Calculated properties

[HISS] C vacancy near the interface of SiO2 on 4H-SiC(1-100), 5.6 Å into the 4H-SiC from interface 1, at a site bonded to 4 Si (remark: one site in one model; not converged with the cell's size; an unsure charge correction; the same calculation in HSE06 missed its lab check): effective correlation energy U for defect charge q = -1 = -0.50 eV, effective correlation energy U for defect charge q = -2 = 0.28 eV, effective correlation energy U for defect charge q = -3 = 0.19 eV
[HSE06 (relaxed in HSE06)] +2 charge state of the peroxide created when holes self-trap in amorphous 1:1:2 In-Ga-Zn oxide, on atoms within a few Å of an O site at the top of the valence band, originally bonded to Zn at 1.88 Å, Zn at 1.90 Å, Zn at 1.91 Å (remark: a learned potential made the glass; not checked against measurements, and a related check on crystals missed; one site in one model; includes a lasting rearrangement of the glass): effective correlation energy U_eff = -0.05 eV
[r2SCAN] an O vacancy near the interface of amorphous HfO2 on amorphous In3GaZn2O8, 2.5 Å into the amorphous In3GaZn2O8 from interface 1, at a site bonded to 3 In + 1 Zn (remark: one site in one model; a lower structure may be missing; the same calculation in HSE06 missed its lab check): effective correlation energy U for defect charge q = +1 = -0.23 eV
[HISS] +2 charge state of the peroxide created when holes self-trap in amorphous 1:4:1 In-Ga-Zn oxide, on atoms within a few Å of an O site at the top of the valence band, originally bonded to Ga at 1.84 Å, Zn at 2.04 Å, Ga at 2.18 Å, In at 2.27 Å (remark: a learned potential made the glass; not checked against measurements, and a related check on crystals missed; a single hole may be bound too weakly; one site in one model; includes a lasting rearrangement of the glass): effective correlation energy U_eff = -0.46 eV